First-principles data

| Crystal | Symmetry | Functional | PBEsol-calculated K$_{Reuss}$ at 300 K [GPa] |
|---|---|---|---|
| Hf5CuSb3 | P63/mcm | PBEsol, Reuss's bound at 300 K | 129.7 |
| Nb$_3$Ga$_2$ | P4/mbm | PBEsol, Reuss's bound at 300 K | 177 |
| PdP$_2$ | I$\bar{4}$2d | PBEsol, Reuss's bound at 300 K | 123 |
| RbPaO3 | Pm-3m | PBEsol, Reuss's bound at 300 K | 139 |
| TmB2C2 | P4/mbm | PBEsol, Reuss's bound at 300 K | 162 |
| Th$_2$PtGe$_2$ | P6$_3$mc | PBEsol, Reuss's bound at 300 K | 105 |
| Hf3BN | R-3m | PBEsol, Reuss's bound at 300 K | 177 |
| cubic InNi2Tb | Fm-3m | PBEsol, Reuss's bound at 300 K | 110.3 |